Computed values

Crystal & System & Theory & Remark & Oxygen-17 quadrupolar coupling C_Q [MHz] & EFG asymmetry parameter η \\
\hline
InGaZnO₄ (amorphous, low density, 5.24 g/cm³) & O atom (bonded to 3 In and 1 Zn at 1.91 to 2.41 Å), defect-free, quenched sample 3 & r²SCAN & such values missed their lab check; a learned potential made the glass & 2.59 & 0.73 \\